With MACE-MPA-0 (machine-learned potential), we obtain for KPrH2 (space group P-3m1) a volume of 23.4 Å3/atom. Calculations on CdSnO2 (space group P4/nmm) with optB88-vdW yield a calculated lowest direct band-gap energy E_dir of 1.282 eV. With PBE, we obtain for Fe3CoB4 (space group Pm) an E_f of -0.37 eV atom⁻¹. With PBEsol, we obtain for Cd2HgS3 (space group Imm2) a volume of 24.9 Å3/atom. With SevenNet-0 (machine-learned potential), we obtain for an atomically thin sheet of VSnSe4 (-1.6% biaxial strain in its plane) a strain energy per atom of 2.924 meV atom⁻¹ and a mean normal membrane stress (tension positive) of -0.766 N/m. With PBEsol, we obtain for AgGaSeTe (space group P3m1) (-2.4% uniaxial strain along [0001]) a cell length a of 3.878 Å, a unit cell dimension c of 6.711 Å, a theoretical density of 7.298 g/cc, an average distance from each atom to its closest neighbor of 2.752 Å, a shortest Ag–neighbor distance in the first coordination shell of 2.786 Å and a longest Ag bond length in the first coordination shell of 3.135 Å. Calculations on VHf2Se6 (space group P-3m1) with HSE06 yield a total magnetic moment per atom of 0.11 μ_B/atom. With PBEsol, we obtain for MgTe (space group Fm-3m) a compression modulus of 50 GPa.